Calculated properties

## rhombohedral NiSnSb(0001) in R-3m, film thickness 14.1 Å
DFT (LDA) results
work function: 4.71 eV

## orthorhombic Ca4MgS5 in Immm, neutral V_Ca (site 2 of 2), 30-atom host supercell, chemical potentials taken from the elemental phases
DFT-r2SCAN results
formation energy: 8.14 eV